First-principles data

compound, system, method, remark, result
H-covered Ge(111), "reaction GeH2(g) + H* → GeH3* (insertion in a surface bond) at a surface Ge atom, in-plane supercell area 1.25 nm²", rev-vdW-DF2//r2SCAN+rVV10, not checked against measurements, "adsorption energy prior to reaction, negative for binding -0.75 eV; E_rxn (product vs. separated reactants) -2.13 eV"
"GaAs(110), with one OH on each top Ga and one H on each top As", "etch step *Ga + *AsH2 + HCl(g) → *Ga-Cl + AsH3(g) (HCl turning AsH2 into AsH3; once the site has reacted with 1 HCl), 1.35 nm² slab cell", rev-vdW-DF2//r2SCAN+rVV10, "not checked against measurements; other bonds change too; the surface is metastable, as it has a lower form", "pre-reaction adsorption energy, negative for a bound state -0.65 eV; reaction energy ΔE = E(separated products) − E(separated reactants), best site found -0.36 eV"
(2×1) Si(100) with one fluorine atom chemisorbed on each atom of the surface dimers, "etch step (*Ge)(*Si)SiF2 + HF(g) → (*Ge)SiF3 + *SiH (HF breaking the Si-Si back bond; once the site has reacted with 1 F2; Ge in place of one of the site's Si neighbours), A_cell = 1.18 nm²", RPBE//r2SCAN+rVV10, not checked against measurements, pre-reaction adsorption energy (negative = favorable) 0.09 eV; energy of reaction (infinitely separated reactants to product) -0.77 eV
α-cristobalite SiO2(101) terminated by 4.9 non-geminal single silanol groups per nm², "reaction O-H* + SiMe3(NHSiMe3) → O-SiMe3* + SiMe3(NH2) (first ligand exchange), in-plane supercell area 1.63 nm²", r2SCAN+rVV10, not checked against measurements, "adsorption energy prior to reaction, negative for binding -0.93 eV; reaction energy ΔE, separated reactants → separated products -0.74 eV; E_rxn at the most stable site found (separated products vs. separated reactants) -0.83 eV; E(adsorbed products) − E(separated reactants), before desorption -1.30 eV; energy needed to release the adsorbed product into the gas phase 0.56 eV"
clean (0001) facet of α-Al2O3, "ligand transfer O* + SiF4 → O-SiF3* + F*, which hands F to a top Al atom (originally bonded to 3 O), 1.37 nm² slab cell", r2SCAN+rVV10, not checked against measurements, "pre-reaction adsorption energy, negative for a bound state -2.30 eV; product energy with respect to the separated reactants -3.29 eV"
"bilayer-stepped 4H-SiC(000-1), otherwise H-saturated", "reaction N2(g) → N2* (addition to dangling bonds; one N atom bonds to each site) at two neighbouring atoms of a step's edge (bare Si and bare Si), in-plane supercell area 2.62 nm²", rev-vdW-DF2//r2SCAN+rVV10, not checked against measurements; a structure isn't fully relaxed; its electronic state is in doubt, "adsorption energy prior to reaction, negative for binding -0.12 eV; E_rxn (product vs. separated reactants) -0.66 eV"
α-AlF3(01-12) at its fivefold site, "ligand transfer F* + Si(CH3)4 → CH3* + SiF(CH3)3, which hands CH3 to a top Al atom (originally bonded to 5 F), 1.92 nm² cell", ωB97M-V//r2SCAN+rVV10, not checked against measurements, "pre-reaction adsorption energy, negative for a bound state -0.89 eV; overall reaction energy, separated reactants to separated products 1.15 eV; energy of the adsorbed products relative to the separated reactants, before desorption -0.63 eV; energy of the desorbed gaseous product relative to its adsorbed state 1.78 eV"
clean Ir(111), "reaction H2O → OH* + H* (dissociative adsorption), in-plane supercell area 1.02 nm²", rev-vdW-DF2//r2SCAN+rVV10, not checked against measurements, "adsorption energy prior to reaction, negative for binding -0.48 eV; E_rxn (product vs. separated reactants) -0.04 eV; reaction energy relative to the separated reactants, product at the best site found -0.10 eV"
Si0.5Ge0.5(100)-2×1 capped with one F per dimer atom, "etch step F2(g) → F (on a further Ge and a further Ge) + F (on its neighbour Si), with the surface's Ge-Ge parted (the first reaction of F2 near the Ge-Si back bond of (*Si)2GeF2; once the site has reacted with 1 F2), bonded neighbors of one Ge in the initial state: F (1.72 Å), F (1.77 Å), Si (2.39 Å), Si (2.40 Å), lateral cell area 1.22 nm²", RPBE//r2SCAN+rVV10, not checked against measurements; one random arrangement of the alloy, "pre-reaction adsorption energy, negative for a bound state 0.18 eV; product energy with respect to the separated reactants -4.48 eV"
hydroxylated β-Ga2O3(010) with 5.8 terminal and 5.8 bridging OH/nm², "reaction O-GaMe2* + O → O-GaMe(CH2)* + OH (hydrogen abstraction by a radical; following O-H* + GaMe3 → O-GaMe2* + CH4; the grafted Ga is bonded to one O and one OH of the surface), in-plane supercell area 1.37 nm²", r2SCAN+rVV10, not checked against measurements, "adsorption energy prior to reaction, negative for binding -0.57 eV; reaction energy ΔE, separated reactants → separated products -0.41 eV"
fluorinated monoclinic HfO2(-111) surface at a F coverage of 18.3 nm⁻², "ligand transfer F* + AlCl(CH3)2 → CH3* + AlFCl(CH3), which hands CH3 to a top Hf atom (originally bonded to 5 F and 3 O; already with 1 CH3 in place of as many F), 1.31 nm² slab cell", ωB97M-V//r2SCAN+rVV10, "not checked against measurements; the starting surface has a lower form; the surface is metastable, as it has a lower form", "pre-reaction adsorption energy, negative for a bound state -1.54 eV; ΔEr between separated reactants and separated products, surface in its lowest-lying structure found 0.82 eV"
clean (100) facet of MgO, "etch step CH3Cl(g) → CH3 (on 1 O) + Cl (on 1 Mg) (CH3Cl breaking its C-Cl bond), A_cell = 1.41 nm²", HSE06-D3(BJ)//r2SCAN+rVV10, not checked against measurements, pre-reaction adsorption energy (negative = favorable) -0.47 eV; energy of reaction (infinitely separated reactants to product) -0.49 eV
adsorbate-free InP(110), "reaction AsH2C(CH3)3(g) → AsHC(CH3)3* + H* (dissociative adsorption; AsHC(CH3)3 goes to the In atom and H to the P atom) at two top atoms that surface each other across a trough (bare In and bare P), A_cell = 1.47 nm²", rev-vdW-DF2//r2SCAN+rVV10, not checked against measurements, adsorption energy prior to reaction (negative values indicate binding) -0.87 eV; energy change on forming the product from the separated reactants -0.75 eV
hydroxylated hexagonal-phase La2O3 (0001) (OH coverage = 10.0 nm⁻²), "reaction O-H* + HfCl4 → O-HfCl3* + HCl (first ligand exchange), in-plane supercell area 1.20 nm²", r2SCAN+rVV10, not checked against measurements; other bonds change too, "adsorption energy prior to reaction, negative for binding -3.93 eV; reaction energy ΔE, separated reactants → separated products -2.16 eV; E(adsorbed products) − E(separated reactants), before desorption -2.95 eV; energy needed to release the adsorbed product into the gas phase 0.79 eV"
beta-Si3N4 (0001) surface bearing 6.0 NH2 and 6.0 NH per nm², "etch step (*N)2SiF2 + FNO(g) → (*N)SiF3 + *N(NO) (FNO breaking the Si-N back bond; once the site has reacted with 1 HF; the site also has a dative bond to *NH2), 1.50 nm² slab cell", HSE06-D3(BJ)//r2SCAN+rVV10, not checked against measurements, "pre-reaction adsorption energy, negative for a bound state -0.33 eV; product energy with respect to the separated reactants -0.73 eV"
AlN(10-10) surface terminated by one NH2 per top-layer Al and one H per top-layer N, "reaction N-H* + AlMe2(OiPr) → N-AlMe(OiPr)* + CH4 (first ligand exchange), in-plane supercell area 0.93 nm²", r2SCAN+rVV10, not checked against measurements, "adsorption energy prior to reaction, negative for binding -1.78 eV; E_rxn at the most stable site found (separated products vs. separated reactants) -2.97 eV"
hydrogen-covered (000-1) face of 4H-SiC with bilayer-high surface steps, "reaction Cl(g) + H* → HCl(g) (abstraction by a radical) at a surface Si atom at a step's edge, in-plane supercell area 2.62 nm²", ωB97M-V//r2SCAN+rVV10 with a CCSD(T) cluster correction, not checked against measurements; a carrier lies partly on the slab's underside; the surface has already gained unpaired spins, "adsorption energy prior to reaction, negative for binding -0.79 eV"
YF3(010) facet, "ligand transfer F* + Hacac → acac* + HF, which hands acac to a top Y atom (originally bonded to 8 F), 1.66 nm² slab cell", HSE06-D3(BJ)//r2SCAN+rVV10, not checked against measurements, "pre-reaction adsorption energy, negative for a bound state -1.24 eV; overall reaction energy, separated reactants to separated products -0.12 eV; energy of the adsorbed products relative to the separated reactants, before desorption -0.92 eV; energy of the desorbed gaseous product relative to its adsorbed state 0.80 eV"
InF3(01-12) facet, "ligand transfer F* + HCl → Cl* + HF, which hands Cl to a top In atom (originally bonded to 6 F), 1.17 nm² slab cell", ωB97M-V//r2SCAN+rVV10, not checked against measurements, "pre-reaction adsorption energy, negative for a bound state -0.34 eV; overall reaction energy, separated reactants to separated products -0.33 eV; energy of the adsorbed products relative to the separated reactants, before desorption -0.94 eV; energy of the desorbed gaseous product relative to its adsorbed state 0.60 eV"
Ge(001)-(2×1):Cl, "reaction SiH4(g) + Cl* → H* + SiH3Cl(g) (exchange with a surface group; the two bonds swap partners) at a surface Sn atom next to Ge, in-plane supercell area 2.56 nm²", rev-vdW-DF2//r2SCAN+rVV10, not checked against measurements, "adsorption energy prior to reaction, negative for binding -0.15 eV; reaction energy ΔE, separated reactants → separated products -0.03 eV; E(adsorbed products) − E(separated reactants), before desorption -0.08 eV; energy needed to release the adsorbed product into the gas phase 0.04 eV"
"hydroxylated rutile SnO2(110), with 4.7 terminal OH and 4.7 bridging OH per nm²", "reaction O-InMe2* + H2O → O-InMe(OH)* + CH4 (co-reactant's ligand exchange; following O-H* + InMe3 → O-InMe2* + CH4; the grafted In is bonded to one O and one OH of the surface), 1.29 nm² cell", HSE06-D3(BJ)//r2SCAN+rVV10, not checked against measurements; sensitive to the slab's thickness, "adsorption energy prior to reaction, negative for binding -0.73 eV; reaction energy ΔE, separated reactants → separated products -0.91 eV; E(adsorbed products) − E(separated reactants), before desorption -1.09 eV; energy needed to release the adsorbed product into the gas phase 0.18 eV"
OH-covered m-ZrO2(-111) with 4.5 nm⁻² bridge-bonded OH, "etch step *Zr + *OH + HI(g) → *Zr-I + H2O(g) (HI turning OH into H2O), 1.33 nm² slab cell", ωB97M-V//r2SCAN+rVV10, not checked against measurements, "pre-reaction adsorption energy, negative for a bound state -0.51 eV; overall reaction energy, separated reactants to separated products -0.80 eV; energy of the adsorbed products relative to the separated reactants, before desorption -1.63 eV; energy of the desorbed gaseous product relative to its adsorbed state 0.83 eV"
"In0.5Ga0.5P(001)-(2×2), H-covered", "reaction Zn(CH3)2(g) + H* → ZnCH3* + CH4(g) (exchange with a surface group; the molecule's C atom bonds to the surface group's H atom, and the rest of the molecule stays on the surface) at a surface P atom, one H atom per surface dimer, 1.28 nm² supercell", RPBE//r2SCAN+rVV10, not checked against measurements; one random arrangement of the alloy, "adsorption energy prior to reaction, negative for binding 0.29 eV; reaction energy ΔE, separated reactants → separated products -0.94 eV; E(adsorbed products) − E(separated reactants), before desorption -0.71 eV; energy needed to release the adsorbed product into the gas phase -0.23 eV"
amorphous HfF4, "ligand transfer F* + Si(CH3)4 → CH3* + SiF(CH3)3, which hands CH3 to a top Hf atom (originally bonded to 6 F), 1.39 nm² slab cell", r2SCAN+rVV10, not checked against measurements; one site of one small amorphous model, "pre-reaction adsorption energy, negative for a bound state -0.53 eV; overall reaction energy, separated reactants to separated products 0.67 eV; energy of the adsorbed products relative to the separated reactants, before desorption -0.36 eV; energy of the desorbed gaseous product relative to its adsorbed state 1.03 eV"
"fluorinated wurtzite ZnO(10-10), with 11.9 F per nm²", "ligand transfer F* + HCOOH → HCOO* + HF, which hands HCOO to a top Zn atom (originally bonded to 4 F and 1 O), 1.34 nm² cell", rev-vdW-DF2//r2SCAN+rVV10, "not checked against measurements; the surface is metastable, as it has a lower form", "pre-reaction adsorption energy, negative for a bound state -0.92 eV; overall reaction energy, separated reactants to separated products -0.10 eV; energy of the adsorbed products relative to the separated reactants, before desorption -0.45 eV; energy of the desorbed gaseous product relative to its adsorbed state 0.35 eV"